Y5Sc3As4P4 in C2/m by optPBE-vdW -> mixing enthalpy with respect to R-3m Y5Sc3As8 and R-3m Y5Sc3P8 7.672 meV atom⁻¹